Calculated properties

Cu diffusion along the coincidence interface of Ru(0001) with bcc Ta(110), 6:5 surface cells in registry, relative rotation 19.5°, tantalum strained by 0.2% and -1.8% by RPBE (remark: the same calculation in r2SCAN missed its lab check; an idealized interface; metastable, as the host can rebuild around the defect) => Em(Cu_Ru–V_Ru) along [2-1-10] 1.63 eV, Em(Cu_Ru–V_Ru) along [01-10] 1.63 eV, Em of the Cu interstitial/interstitialcy along [2-1-10] 1.11 eV
surface-hydroxylated m-ZrO2(-111) (4.5 OH_br/nm²), Cl atom (in HCl; bonded to H, and to Zr of the surface; accepting an H bond from O, donating an H bond to O) of reacted SOCl2 (split into OS (on O and Zr), HCl (with H from the slab, on Zr) and Cl (on Zr)), surface coverage 0.75 nm⁻² by HSE06 ΔSCF on r2SCAN+rVV10 geometries (remark: its lab check passed, but had no case like this; other products may be lower) => Cl 2p3/2 BE (vs. E_vac of the adsorbate-free surface, one-point calibration to experiment) 204.95 eV
polar orthorhombic Hf0.5Zr0.5O2 (space group 29) with cation-site Sr at 3.12% and compensating O vacancies on 1.56% of the O sublattice, (111) film, +2% biaxial strain, Zr16Hf15SrO63 SQS cell, homogeneous polarization switching via Pbcm with O crossing the cation planes by GGA-PBEsol (remark: not checked against measurements) => ferroelectric switching barrier 153.4 meV per formula unit, total energy change on polarization reversal with the dopant configuration frozen -0.3 meV per formula unit, Psp (half the switching charge along c) 68.7 μC cm⁻²
amorphous Ga-Zn mixed oxide with a molar Ga-to-Zn ratio of 1:2, O atom (of a hydroxyl; neighbours Ga at 1.96 Å (which has 6 O), Zn at 2.07 Å (4 O); H at 0.970 Å; 0.97 Å from the defect) at interstitial H (charge -1; as a hydroxyl; nearest metals Ga at 2.4 Å, Ga at 2.6 Å, Zn at 2.6 Å, Zn at 2.8 Å and Zn at 3.0 Å) by HSE06 on r2SCAN geometries (remark: such values missed their lab check; a learned potential made the glass; metals trap two of the electrons, and in HSE06 such forms are almost never as stable as charge +1) => ¹⁷O NMR quadrupolar coupling parameter C_Q -6.18 MHz, asymmetry ηQ of the quadrupole coupling tensor 0.34